compound; space group; method; compression modulus [GPa]
Au5Pt4; I4/mmm; EAM (force field); 151
HOSY; P2_1/m; SevenNet-l3i5 (machine-learned potential); 64
CdSe2Tl2; Pbam; PBEsol; 17
SiGeBi2Te6; P31m; rev-vdW-DF2; 22
GeLaTa; P4/nmm; PBEsol; 83
In2NOY6; Fm-3m; HISS; 92
Rh5SiTi2; Pbam; HSE06; 256
GePbSeSn2Te3; Pm; PET-MAD-S 1.6 (machine-learned potential); 30
SSb2Sc3; P-3m1; SevenNet-l3i5 (machine-learned potential); 76
CrMo4V4; C2/m; SevenNet-l3i5 (machine-learned potential); 226
Co2Cu2MoNi8W3; I4/mmm; PET-OMat-S (machine-learned potential); 225
Ta2Rh3; Fdd2; PET-OMat-S (machine-learned potential); 231
Fe2Ru2V3; R-3m; PBEsol; 208
NPdTi2; P6_3/mmc; PET-MAD-S 1.6 (machine-learned potential); 188
Rh2ZnIn2; P4/mbm; SevenNet-l3i5 (machine-learned potential); 119
Co6Cu; C2/m; MACE-MPA-0 (machine-learned potential); 191
Nb2Ni3Al; P63/mmc; r²SCAN; 204
BiGeSc4Te2; P2/m; HSE06; 70
Ag2Ba; P6/mmm; PET-MAD-S 1.6 (machine-learned potential); 42
HfLu3N4Sc; Cm; PET-OMat-S (machine-learned potential); 151
BiO6SbSr2; R3; PBEsol; 102
Ca3Mg4Sc; P4/mmm; PET-OMAD-S (machine-learned potential); 30
Mg3Pt2Rh; P-3m1; SevenNet-0 (machine-learned potential); 120
SSe3Zr4; C2; SevenNet-0+D3(BJ) (machine-learned potential); 124